Computed values

crystal  space group  system  functional  remark  result  lab value
melilite-type MnSr₂Si₂O₇  -  -  HSE06  -  theoretical minimum direct energy gap 4.32 eV  -
TlAgCd2Se4  Cm  -  r2SCAN  -  ΔHf -0.49 eV/atom  -
trimanganese tellurate  R3̄  -  r²SCAN+U  -  volumetric mass density 5.28 g cm⁻³; energy relative to the most stable decomposition products 9 meV atom⁻¹  density 5.19 g/cm³ (Mg3TeO6 type, pycnometry)
Hf2AgN  P63/mmc  -  r2SCAN  -  cell volume per atom 16.1 Å3/atom  -
Y₃CuGe₃ (yttrium copper germanide)  Imm2  (001) surface  the study of adsorption in HSE06 (starting from r²SCAN's structures)  -  HSE06-calculated oxygen adsorption energy ΔE_O -1.409 eV  -
LuAM  P2₁/c  hydrogen interstitial (Hᵢ)  r2SCAN  -  binding energy of a single interstitial H atom -2.22 eV; relaxation volume Ω_rel of an interstitial hydrogen atom 0.9 Å^3; change in the cell's net magnetic moment due to a single hydrogen interstitial 1 μ_B  -
MgHfO3  R-3  -  r²SCAN+rVV10  -  magnetization M 0.00 Bohr magnetons per atom  -
Hg₄SiSe₆  Cc  -  r²SCAN+rVV10  -  volumetric mass density 7.49 g cm⁻³; energy relative to the most stable decomposition products 6 meV atom⁻¹; crystal binding energy relative to isolated atoms 2.50 eV/atom  -
Ag2HfF6  P-62m  -  HSE06  -  theoretical VBM–CBM gap 4.57 eV  -
AlGa₂AsTe₃  P1  -  r2SCAN  -  cell volume per atom 29.1 Å3/atom  -
Pd₄GaGe₃ (palladium gallium germanide)  Cm  (100) surface  r2SCAN  -  E_surf 1.09 J m⁻²  -
CuGe₆₄ (copper germanide)  R3̄m  -  r2SCAN  -  volumetric mass density 5.29 g cm⁻³; energy relative to the most stable decomposition products 32 meV atom⁻¹; crystal binding energy relative to isolated atoms 3.85 eV/atom; D(EF) 0.10 per eV per atom  -
pyrochlore Pt₂Tl₂O₇  -  (110) surface  band alignment in G0W0 (on r²SCAN's bands)  a learned potential puts a cut that couldn't be used 0.15 J/m² lower  E_vac − E_VBM (G0W0, lowest-energy surface) 6.81 eV; E_vac − E_CBM (G0W0, most stable face) 5.11 eV  -
Zr₅Pt₃ intermetallic  P6₃/mcm  (101̄0) surface  r2SCAN  -  E_surf 1.83 J m⁻²  -
K₂CuNbSe₄ (potassium copper niobium selenide)  Fddd  (013) surface  r²SCAN+rVV10  -  E_surf 0.28 J m⁻²  -
NdSbSe  P4/nmm  -  r²SCAN+rVV10  -  cell volume per atom 26.8 Å3/atom  -
Hf₂TiO₆ (hafnium titanium oxide)  P2₁/c  -  r²SCAN, harmonic  -  r2SCAN-calculated lowest optical vibrational frequency at Γ (minus sign for imaginary modes) 56 cm-1; highest zone-centre mode frequency from r²SCAN, neglecting LO–TO splitting 834 cm-1; lowest wavenumber of the cell-doubling phonons calculated with r2SCAN (negative if imaginary) 33 cm-1; softest unstable phonon frequency calculated with the r2SCAN functional (negative, or 0 if there is none) 0 cm-1; highest frequency in the r²SCAN phonon dispersion 835 cm-1; ⟨ωph⟩ (r2SCAN) 378 cm-1  -
ZnBeO₂ (zinc beryllium oxide)  I4̄2d  neutral vacancy on the zinc sublattice (VZn), Zn-rich  r²SCAN+rVV10  -  formation energy 6.15 eV  -
Rh₂Ga₅ intermetallic  C2/c  -  r2SCAN  -  magnetization M 0.00 Bohr magnetons per atom  -
Ba₂MnSe₃ (barium manganese selenide)  Pnma  -  r²SCAN+rVV10  -  ΔHf -1.94 eV/atom  -
indium(II) oxide  Pbca  -  HSE06  -  ΔHf -1.29 eV/atom  -
Mn₈Co intermetallic  I4/mmm  -  r2SCAN  -  ΔHf -0.07 eV/atom  -
Zn15Hf16WO48  P1  -  r2SCAN  -  ΔHf -2.82 eV/atom  -
ScAsTe  Pnma  -  r²SCAN+rVV10  -  cell volume per atom 22.2 Å3/atom  -